First-principles data

compound; space group; theory; 5p orbital population per Ba atom (occupied states); centroid of the occupied Ba 5p PDOS (E_VBM = 0) [eV]; 4s orbital population per Ge atom (occupied states); centroid of the occupied Ge 4s PDOS (E_VBM = 0) [eV]; 4p orbital population per Ge atom (occupied states); 5s orbital population per Sb atom (occupied states)
Ba2GeSb2; P21/c; r²SCAN+rVV10; 6.0; -13.64; 1.5; -8.79; 2.9; 1.7